Calculations on neutral Bi on the I site in YbBi2O4I (P4/mmm, no. 123) (32-atom host supercell) with HSE06 yield a N(E) within ~0.4 eV of E_F of 0.409 states/eV per atom.

Calculations on a neutral vacancy on the Au sublattice in Ti4AuC2Sb (P-6m2, no. 187) (32 atoms per supercell, pure elements as reference) with HSE06 (remark: doubtful: it includes the strain energy of another functional's geometry) yield a defect formation energy of 1.8 eV.

With r2SCAN+D3(BJ)-ATM, we obtain for a neutral Au self-interstitial in Zr4AuGa (P4/mcc, no. 124) (24-atom host supercell) a N(E) within ~0.4 eV of E_F of 0.958 states/eV per atom.

With HSE06, we obtain for Ta on the vanadium site in Sr2V2O7 (C2/m, no. 12) (1 in every 6 substituted) a substitution energy E_sub of -0.9 eV.